DFT results

When Ca4PSe2Cl in I4/mmm is calculated with HSE06 hybrid DFT, the computed VBM–CBM gap is 2.47 eV. We ran PET-MAD-S 1.6 (machine-learned potential) on Pb5SSe4 in C2/m and found that its wavenumber of the lowest-lying optical phonon at the Brillouin zone centre (negative if imaginary) is 34.98 cm-1. We ran PBE+U on CrSmTeO6 in P-31c and found that its a-axis length is 5.212 angstrom and its unit cell dimension c is 10.08 angstrom. When Al4GaN2As3 in I-4m2 is calculated with PET-MAD-S 1.6 (machine-learned potential), the wavenumber of the lowest-lying optical phonon at the Brillouin zone centre (negative if imaginary) is 73.51 cm-1. We ran DFT-LDA on CaGeS2O8 in R-3m and found that its mean atomic volume is 11.2 Å³/atom. We ran r2SCAN meta-GGA on Ni5Au in C2/m (at 16 gigapascals) and found that its net magnetic moment μ is 0.55 μB/atom. When Ga3AgSr in I4mm is calculated with BLYP (remark: doubtful: it includes the strain energy of another functional's geometry), the formation energy is -0.31 eV per atom. When C13H11Br2N2Sb in Cm (+2% biaxial strain in the (001) plane) is calculated with HSE06 hybrid DFT (remark: doubtful), the CBM effective mass is 3.30 mₑ. When B2S2O9 in C2 ((001) plane strained biaxially by +1.5%) is calculated with r2SCAN+D3(BJ), the harmonic mean of the directional hole effective masses is 2.500 mₑ, the E_strain is 2.083 meV per atom and the average in-plane normal stress (+ tensile, − compressive) is 2.604 GPa. We ran mBEEF on TiTeSe2 in Pm (+3.6% axial strain in the [100] direction) (remark: doubtful: the average over energy may be far from the value at the Fermi level itself, and can even change the other way) and found that its near-Fermi-level density of states (DOS, window half-width ≈ 0.2 eV) is 0.176 states/eV per atom. We ran MACE-MPA-0 (machine-learned potential) on Ni3PtGe4 in Pm and found that its bulk modulus B_0 is 124 GPa. When C4H8N10O8 in P-1 is calculated with HSE06+D3(BJ), the computed VBM–CBM gap is 3.70 eV.